| Compound | Symmetry | Method | Theoretical band gap [eV] | experiment |
|---|---|---|---|---|
| LiAlS$_2$ | Pna2$_1$, no. 33 | hybrid DFT (HSE06) | 5.32 | - |
| SrYAl$_3$O$_7$ | Cmm2, no. 35 | hybrid DFT (HSE06) | 5.96 | - |
| ZnGeTeO$_6$ | P-31c, no. 163 | hybrid DFT (HSE06) | 2.26 | - |
| Ba$_2$Ag$_3$In | Cm, no. 8 | DFT (PBEsol) | 0.00 | - |
| HfCoGe | Pnma, no. 62 | DFT (r2SCAN) | 0.00 | - |
| Lu$_2$Mo$_4$O$_{15}$ | P2$_1$/c, no. 14 | hybrid DFT (HSE06) | 4.77 | - |
| Cr$_3$Rh$_7$ | C2/m, no. 12 | DFT (r2SCAN) | 0.00 | - |
| Y$_2$Fe$_2$Ga$_2$C | C2/m, no. 12 | DFT (PBEsol) | 0.00 | - |
| CuGa$_3$As$_2$Se$_2$ | P-4m2, no. 115 | HSE06+D3 | 1.16 | - |
| La2Zn2O5 | Pnma | DD-r²SCANH with spin-orbit coupling | 4.24 | - |
| MgZn4Te5 | P3m1 | hybrid DFT (HSE06) | 2.23 | - |
| As$_4$Te$_4$ | P2$_1$/c, no. 14 | hybrid DFT (HSE06) | 0.73 | - |
| C40 NbSi$_2$ | P6$_2$22, no. 180 | DFT (LDA) | 0.00 | band gap = 0 eV (a metal, no gap) |
| La2ZnSnO6 | P21/c | hybrid DFT (HSE06) | 4.69 | - |
| Rb3Ca2F7 | P42/mnm | DD-r²SCANH with spin-orbit coupling | 11.87 | - |
| Mg$_2$PbSnP$_4$ | I-4, no. 82 | hybrid DFT (HSE06) | 1.48 | - |